r²SCAN gives TaNbRu4Pt2 in I4/mmm a volume of 14.8 Å³/atom.
GGA-PBEsol gives ordered Hf0.75Zr0.25O2 in P1 a volume of 11.1 Å³/atom.